Crystal & Symmetry & Case & Theory & Result \\
\hline
AlPt$_{5}$Si & P4/mmm & Cd substitutional on Al, sublattice concentration 1/4 & r2SCAN & density of states within about 0.4 eV of the Fermi level 0.462 states/eV per atom \\
CoRu$_{4}$Mo(11-20) & P-6m2 & 4.0 Å thin film & r2SCAN & surface energy 2.90 J/m2 \\
Sc5TeSe5 & P-1 & - & r2SCAN & lattice constant a 5.546 Å; lattice constant b 6.730 Å; lattice constant c 7.803 Å \\
Pt$_{2}$CoFe & Cm & neutral Pt vacancy (next to 4 Co, 3 Fe and 5 Pt), calculated in a cell of 36 atoms & PBEsol & density of states within about 0.4 eV of the Fermi level 1.018 states/eV per atom; spin polarisation near the Fermi level -47.99 %; net spin moment of the cell 49.03 μB; largest spin moment on one atom 2.982 μB \\